DFT results

monoclinic BiSbSeTe2 (P2/m, #10); PBE+D3(BJ); unit-cell edge length a: 7.363 Å; b: 4.242 Å; lattice constant c: 10.15 Å; density ρ: 7.177 g/cc; average nearest-neighbor distance: 3.006 Å; interaxial angle β in the conventional cell: 104.0 deg
orthorhombic Ti2CrSi6 (C222, #21); PBE; unit-cell edge length a: 4.624 Å; b: 8.097 Å; lattice constant c: 6.445 Å; density ρ: 4.352 g/cc; average nearest-neighbor distance: 2.505 Å; shortest interatomic distance: 2.492 Å